First-principles data

r2SCAN+rVV10 run on CoCp2 adsorbed on hydroxylated wurtzite ZnO(10-10), with 3.0 terminal OH, 3.0 bridging OH and 3.0 H2O per nm², adsorbed as the whole molecule, 0.75 per square nanometre (remark: the gap nearly closes, so it's sensitive to the cell and method) finished: min. nonbonded d(H···Zn), H in adsorbate, Zn in surface = 2.78 Å, largest change in cobalt-carbon bond length on adsorption = -0.071 Å, largest-magnitude change in C-C bond length on adsorption (signed) = 0.020 Å